Computed values

DFT (r2SCAN) predicts that an O atom (bonded to 1 In and 2 Ga; 3.03 Å from the defect) at interstitial H (charge -1; as a hydroxyl; nearest metals Zn at 2.5 Å, Zn at 2.5 Å, Ga at 2.6 Å, Ga at 2.6 Å and Ga at 2.9 Å) in amorphous In-Ga-Zn-O (In:Ga:Zn = 1:2:1) (remark: not checked against measurements; a learned potential made the glass; metals trap two of the electrons, and in HSE06 such forms are almost never as stable as charge +1; includes a lasting rearrangement of the glass; without the cell's charged background, about 0.2 eV higher per unit of positive charge; with the core hole its sign may differ) has an initial-state ΔBE(O 1s) vs. the O mean in the defect-free film of 0.08 eV and an initial-state contribution to the O 1s binding energy shift, referenced to the same atom with no defect present of 0.12 eV.

DFT (r2SCAN) gives an O atom (bonded to 1 In, 1 Ga and 2 Zn; 2.62 Å from the defect) at interstitial H (charge +1; as a hydroxyl; nearest metals Ga at 2.5 Å, In at 2.6 Å, Zn at 2.7 Å, In at 2.8 Å and Ga at 2.8 Å) in amorphous In-Ga-Zn-O (In:Ga:Zn = 2:3:1) (remark: not checked against measurements; a learned potential made the glass; without the cell's charged background, about 0.2 eV higher per unit of positive charge; with the core hole its sign may differ) an initial-state ΔBE(O 1s) vs. the O mean in the defect-free film of 0.47 eV and an initial-state contribution to the O 1s binding energy shift, referenced to the same atom with no defect present of 0.27 eV.

DFT (r2SCAN) gives an O atom (bonded to 3 Ga; 3.84 Å from the defect) at interstitial H (charge -1; as H on metal; nearest metals Zn at 1.7 Å, Ga at 1.8 Å, Zn at 3.1 Å, Zn at 3.2 Å and Ga at 3.2 Å) in gallium zinc oxide (amorphous, 1 Ga per 1 Zn) (remark: not checked against measurements; a learned potential made the glass; usually not the lowest form at this charge; without the cell's charged background, about 0.2 eV higher per unit of positive charge; with the core hole its sign may differ) an initial-state ΔBE(O 1s) vs. the O mean in the defect-free film of -0.27 eV and an initial-state contribution to the O 1s binding energy shift, referenced to the same atom with no defect present of -0.48 eV.

DFT (r2SCAN) gives an O atom (bonded to 3 Ga; 2.48 Å from the defect) at interstitial H (charge -1; as H on metal; nearest metals Ga at 1.5 Å, Ga at 2.5 Å, Ga at 2.8 Å, Ga at 3.0 Å and Ga at 3.2 Å) in Ga2O3 with an amorphous structure (remark: not checked against measurements; a learned potential made the glass; usually not the lowest form at this charge; includes a lasting rearrangement of the glass; without the cell's charged background, about 0.2 eV higher per unit of positive charge; with the core hole its sign may differ) an initial-state ΔBE(O 1s) vs. the O mean in the defect-free film of 0.80 eV and an initial-state contribution to the O 1s binding energy shift, referenced to the same atom with no defect present of 0.34 eV.

DFT (r2SCAN) predicts that an O atom (of a hydroxyl; neighbours Ga at 2.01 Å (which has 5 O), Zn at 2.02 Å (5 O), Ga at 2.21 Å (5 O); H at 0.976 Å; 0.98 Å from the defect) at two interstitial H from a split H2 (charge 0; as one H on metal and a hydroxyl; the metals nearest to either H are Zn at 1.6 Å, Ga at 2.4 Å, Zn at 2.5 Å, Ga at 2.6 Å and Zn at 2.7 Å) in a-InGaZnO4 at a low density of 5.53 g/cm³ (remark: not checked against measurements; a learned potential made the glass; with the core hole its sign may differ) has an initial-state ΔBE(O 1s) vs. the O mean in the defect-free film of 0.84 eV and an initial-state contribution to the O 1s binding energy shift, referenced to the same atom with no defect present of 1.61 eV.

DFT (r2SCAN) predicts that an O atom (bonded to 3 In and 1 Ga; 3.88 Å from the defect) at an O vacancy with one H 4.3 Å away (charge -1; as H on metal; the missing O was bonded to 2 In and 1 Ga; the metals nearest to the vacant site are In at 1.8 Å, In at 2.0 Å, In at 2.2 Å, In at 2.3 Å and In at 3.8 Å) in indium gallium oxide (amorphous, 2 In per 1 Ga) (remark: not checked against measurements; a learned potential made the glass; it may ionize in a larger cell; metals trap two of the electrons, and in HSE06 such forms are almost never as stable as charge +1; without the cell's charged background, about 0.2 eV higher per unit of positive charge; with the core hole its sign may differ) has an initial-state ΔBE(O 1s) vs. the O mean in the defect-free film of -0.14 eV and an initial-state contribution to the O 1s binding energy shift, referenced to the same atom with no defect present of -0.36 eV.

DFT (r2SCAN) predicts that an O atom (bonded to 4 In; 3.57 Å from the defect) at an O vacancy (charge 0; the missing O was bonded to 3 In and 1 Zn; nearest metals In at 2.1 Å, Zn at 2.1 Å, In at 2.1 Å, In at 2.4 Å and In at 3.8 Å) in amorphous In-Zn oxide (In:Zn = 5:1) (remark: not checked against measurements; a learned potential made the glass; it may ionize in a larger cell; with the core hole its sign may differ) has an initial-state ΔBE(O 1s) vs. the O mean in the defect-free film of 0.57 eV and an initial-state contribution to the O 1s binding energy shift, referenced to the same atom with no defect present of 0.07 eV.

DFT (r2SCAN) predicts that an O atom (bonded to 4 In; 3.55 Å from the defect) at interstitial H (charge +1; as a hydroxyl; nearest metals Ga at 2.4 Å, In at 2.6 Å, Zn at 2.9 Å, In at 3.1 Å and In at 3.2 Å) in amorphous In-Ga-Zn oxide (In:Ga:Zn = 5:1:6) (remark: not checked against measurements; a learned potential made the glass; without the cell's charged background, about 0.2 eV higher per unit of positive charge; with the core hole its sign may differ) has an initial-state ΔBE(O 1s) vs. the O mean in the defect-free film of 0.16 eV and an initial-state contribution to the O 1s binding energy shift, referenced to the same atom with no defect present of -0.04 eV.

DFT (r2SCAN) predicts that an O atom (bonded to 2 In and 1 Zn; to 2 In and 2 Zn without the defect; 3.86 Å from the defect) at an O vacancy (charge +2; the missing O was bonded to 2 In and 1 Zn; nearest metals In at 2.1 Å, Zn at 2.2 Å, In at 2.3 Å, Zn at 2.6 Å and Zn at 3.2 Å) in indium zinc oxide (amorphous, 1 In per 2 Zn) (remark: not checked against measurements; a learned potential made the glass; without the cell's charged background, about 0.2 eV higher per unit of positive charge; with the core hole its sign may differ) has an initial-state ΔBE(O 1s) vs. the O mean in the defect-free film of -0.48 eV and an initial-state contribution to the O 1s binding energy shift, referenced to the same atom with no defect present of -0.02 eV.

DFT (r2SCAN) gives an O atom (bonded to 4 In; 3.35 Å from the defect) at an O vacancy (charge 0; the missing O was bonded to 4 In; nearest metals In at 1.7 Å, In at 2.0 Å, In at 2.3 Å, In at 2.7 Å and In at 3.4 Å) in In2O3 with an amorphous structure (remark: not checked against measurements; a learned potential made the glass; with the core hole its sign may differ) an initial-state ΔBE(O 1s) vs. the O mean in the defect-free film of 0.11 eV and an initial-state contribution to the O 1s binding energy shift, referenced to the same atom with no defect present of -0.04 eV.

DFT (r2SCAN) gives an O atom (bonded to 1 In and 3 Zn; 2.98 Å from the defect) at an O vacancy holding one H (charge -1; as H on metal; the missing O was bonded to 1 In and 3 Zn; nearest metals Zn at 1.9 Å, Zn at 2.0 Å, Zn at 2.1 Å, In at 2.6 Å and Zn at 3.1 Å) in indium zinc oxide (amorphous, 1 In per 5 Zn) (remark: not checked against measurements; a learned potential made the glass; metals trap two of the electrons, and in HSE06 such forms are almost never as stable as charge +1; without the cell's charged background, about 0.2 eV higher per unit of positive charge; with the core hole its sign may differ) an initial-state ΔBE(O 1s) vs. the O mean in the defect-free film of -0.13 eV and an initial-state contribution to the O 1s binding energy shift, referenced to the same atom with no defect present of -0.02 eV.

DFT (r2SCAN) gives an O atom (bonded to 2 In and 1 Ga; 3.76 Å from the defect) (the higher in shift of 2 such) at interstitial H (charge +1; as a hydroxyl; nearest metals Ga at 2.2 Å, Ga at 2.4 Å, Ga at 2.5 Å, In at 2.9 Å and Ga at 3.3 Å) in amorphous In-Ga oxide (In:Ga = 1:2) (remark: not checked against measurements; a learned potential made the glass; without the cell's charged background, about 0.2 eV higher per unit of positive charge; with the core hole its sign may differ) an initial-state ΔBE(O 1s) vs. the O mean in the defect-free film of -0.08 eV and an initial-state contribution to the O 1s binding energy shift, referenced to the same atom with no defect present of 0.25 eV.